First-principles data

We ran TASK on interstitial H near the interface of Al2O3 on As-terminated In0.5Ga0.5As(001) (0.3 Å into the amorphous Al2O3 from interface 2, the lower As-terminated (001) face of In0.5Ga0.5As against Al2O3, bonded to 1 O at charge +1, bonded to 2 Al at charge -1) (remark: one site in one model; a metastable level in HSE06; includes a wider rearrangement of the stack; the H stays a proton, with its electrons on the stack's own atoms; the same calculation in HSE06 missed its lab check) and found that its trap energy E$_T$ − E$_V$ for the +1/0 transition, with respect to the In$_{0.5}$Ga$_{0.5}$As valence band is 0.79 eV.